First-principles data

Si migration via O-Si⁴⁺-O at the Si(110)/SiO₂ interface (model D, around site 28, Si-O-Si angles 158° and 135°) was studied in PET-MAD (a learned potential), where its E_f (relative to the atom in c-Si) equals 4.23 eV and its ΔE of the hop equals -0.538 eV.